Calculated properties

orthorhombic calcium pentafluoroaluminate [Immm]
functional: DFT-r2SCAN
calcium electric field gradient (V$_{zz}$): 3.77 ×10²¹ V/m²
asymmetry parameter of the electric field gradient at Ca: 0.59
unsigned quadrupole coupling constant (QCC) of Ca: 3.72 MHz
highest nuclear quadrupole resonance frequency of calcium: 0.768 MHz
aluminum electric field gradient (V$_{zz}$): -1.99 ×10²¹ V/m²
asymmetry parameter of the electric field gradient at Al: 0.72

FeB-type YNi
functional: DFT-r2SCAN
density of states at the Fermi level: 0.70 per eV per atom